First-principles data

## Ca and Sn co-doped wurtzite GaN (12.5% and 12.5% of cation sites, respectively), unstressed, disorder represented by a single Ga36Ca6Sn6N48 quasirandom cell
HSE results
remark: not checked against measurements
√(C_33^D/ρ): 7.17 km/s

## Mg and Hf co-doped wurtzite AlN (16.7% and 16.7% of cation sites, respectively), (0001) film, ε_xx = ε_yy = -3%, single SQS cell (Al32Mg8Hf8N48)
GGA-PBEsol results
remark: not checked against measurements
√(C_33^D/ρ): 7.96 km/s

## Mg and Si co-doped wurtzite AlN (16.7% and 16.7% of cation sites, respectively), (0001) film, ε_xx = ε_yy = +1%, single SQS cell (Al32Mg8Si8N48)
LDA results
remark: not checked against measurements
√(C_33^D/ρ): 10.31 km/s

## w-Al0.67Sc0.33N:B with B at 8.33% of cation sites, (0001) film, ε_xx = ε_yy = -1%, single SQS cell (Al28Sc16B4N48)
r²SCAN+rVV10 results
remark: not checked against measurements
√(C_33^D/ρ): 8.28 km/s

## wurtzite AlN:O with 6.25% anion-site substitution and 2.08% of cation sites vacant for charge compensation, (0001) thin film biaxially strained by +1%, Al47N45O3 simulation cell
GGA-PBEsol results
remark: not checked against measurements
√(C_33^D/ρ): 10.35 km/s

## wurtzite GaN with Lu on 8.33% of the cation sites, (0001) film at +1% biaxial strain, one quasi-random Ga44Lu4N48 cell
GGA-PBEsol results
remark: not checked against measurements
√(C_33^D/ρ): 7.02 km/s

## wurtzite AlN with In on 25% of the cation sites, with the dopants confined to every second basal plane, stress-free, Al36In12N48 cell
GGA-PBEsol results
√(C_33^D/ρ): 8.86 km/s

## Sc-substituted wurtzite AlN (33.3% of all cation sites) with neighboring c-plane cation layers filled one by one, σ = 0, Al32Sc16N48 supercell
HSE results
√(C_33^D/ρ): 9.39 km/s

## w-Al0.83Sc0.17N:Ga with Ga at 8.33% of cation sites, unstressed, disorder represented by a single Al36Sc8Ga4N48 quasirandom cell
GGA-PBEsol results
√(C_33^D/ρ): 9.24 km/s

## Zn and Ti co-doped wurtzite AlN (8.33% and 8.33% of cation sites, respectively), (0001) film, ε_xx = ε_yy = -2%, single SQS cell (Al40Zn4Ti4N48)
r²SCAN+rVV10 results
remark: not checked against measurements
√(C_33^D/ρ): 10.49 km/s

## w-GaN:Sb with Sb at 25% of cation sites, unstressed, disorder represented by a single Ga36Sb12N48 quasirandom cell
HSE results
remark: not checked against measurements
√(C_33^D/ρ): 6.72 km/s

## w-GaN:Y with Y at 33.3% of cation sites, (0001) film, ε_xx = ε_yy = -3%, single SQS cell (Ga32Y16N48)
r²SCAN+rVV10 results
remark: not checked against measurements
√(C_33^D/ρ): 6.88 km/s

## wurtzite AlN with substitutional Ca on 12.5% of cations, charge-compensated by N vacancies on 4.17% of the N sublattice, unstressed, disorder represented by a single Al42Ca6N46 quasirandom cell
HSE results
√(C_33^D/ρ): 9.84 km/s

## w-GaN:La with La at 16.7% of cation sites, (0001) film, ε_xx = ε_yy = -2%, single SQS cell (Ga40La8N48)
GGA-PBEsol results
remark: not checked against measurements
√(C_33^D/ρ): 6.79 km/s

## Zn and Ti co-doped wurtzite AlN (16.7% and 16.7% of cation sites, respectively), (0001) film, ε_xx = ε_yy = +1%, single SQS cell (Al32Zn8Ti8N48)
r²SCAN results
remark: not checked against measurements
√(C_33^D/ρ): 8.86 km/s

## wurtzite Al0.75Sc0.25N doped with Ti (12.5% of cation sites), charge-compensated by cation vacancies (4.17% of cation sites), unstressed, disorder represented by a single Al28Sc12Ti6N48 quasirandom cell
r²SCAN+rVV10 results
√(C_33^D/ρ): 8.28 km/s

## wurtzite GaN with Zn on 12.5% of the cation sites and Si on 12.5% of the cation sites, stress-free, one quasi-random Ga36Zn6Si6N48 cell
LDA results
remark: not checked against measurements
√(C_33^D/ρ): 8.24 km/s

## wurtzite AlN with Mg on 25% of the cation sites and Ta on 12.5% of the cation sites, (0001) film at +2% biaxial strain, one quasi-random Al30Mg12Ta6N48 cell
GGA-PBEsol results
remark: not checked against measurements
√(C_33^D/ρ): 7.20 km/s

## wurtzite AlN with Mg on 8.33% of the cation sites and Hf on 8.33% of the cation sites, (0001) film at -3% biaxial strain, one quasi-random Al40Mg4Hf4N48 cell
GGA-PBEsol results
remark: not checked against measurements
√(C_33^D/ρ): 9.48 km/s

## wurtzite AlN with Ca on 33.3% of the cation sites and V on 16.7% of the cation sites, stress-free, one quasi-random Al24Ca16V8N48 cell
HSE results
√(C_33^D/ρ): 7.31 km/s

## Mg and Ti co-doped wurtzite GaN (16.7% and 16.7% of cation sites, respectively), (0001) film, ε_xx = ε_yy = -2%, single SQS cell (Ga32Mg8Ti8N48)
LDA results
remark: not checked against measurements
√(C_33^D/ρ): 7.97 km/s

## w-AlN:Y with Y at 33.3% of cation sites, (0001) film, ε_xx = ε_yy = +2%, single SQS cell (Al32Y16N48)
r²SCAN results
remark: not checked against measurements
√(C_33^D/ρ): 7.90 km/s

## wurtzite Al0.75Sc0.25N with Be on 4.17% of the cation sites and O on 4.17% of the anion sites, stress-free, one quasi-random Al34Sc12Be2N46O2 cell
LDA results
√(C_33^D/ρ): 9.06 km/s

## Ca and Ge co-doped wurtzite GaN (16.7% and 16.7% of cation sites, respectively), unstressed, disorder represented by a single Ga32Ca8Ge8N48 quasirandom cell
LDA results
remark: not checked against measurements
√(C_33^D/ρ): 7.25 km/s

## w-GaN:In with In at 16.7% of cation sites, (0001) film, ε_xx = ε_yy = -1%, single SQS cell (Ga40In8N48)
r²SCAN results
remark: not checked against measurements
√(C_33^D/ρ): 7.73 km/s

## Mg and Ti co-doped wurtzite AlN (12.5% and 12.5% of cation sites, respectively), unstressed, disorder represented by a single Al36Mg6Ti6N48 quasirandom cell
HSE results
√(C_33^D/ρ): 9.70 km/s

## Ca and Hf co-doped wurtzite Al0.75Sc0.25N (8.33% and 8.33% of cation sites, respectively), unstressed, disorder represented by a single Al28Sc12Hf4Ca4N48 quasirandom cell
r²SCAN results
√(C_33^D/ρ): 7.75 km/s

## wurtzite Al0.75Sc0.25N with P on 8.33% of the anion sites, stress-free, one quasi-random Al36Sc12P4N44 cell
GGA-PBEsol results
√(C_33^D/ρ): 8.95 km/s

## Ca and Ta co-doped wurtzite AlN (16.7% and 8.33% of cation sites, respectively), unstressed, disorder represented by a single Al36Ca8Ta4N48 quasirandom cell
r²SCAN results
√(C_33^D/ρ): 8.31 km/s

## w-GaN:Sc with Sc at 50% of cation sites, unstressed, disorder represented by a single Ga24Sc24N48 quasirandom cell
r²SCAN results
remark: not checked against measurements
√(C_33^D/ρ): 6.62 km/s

## Zn and Hf co-doped wurtzite AlN (25% and 25% of cation sites, respectively), unstressed, disorder represented by a single Al24Zn12Hf12N48 quasirandom cell
LDA results
√(C_33^D/ρ): 6.36 km/s

## wurtzite AlN with Mg on 25% of the cation sites and Ta on 12.5% of the cation sites, stress-free, one quasi-random Al30Mg12Ta6N48 cell
LDA results
√(C_33^D/ρ): 7.73 km/s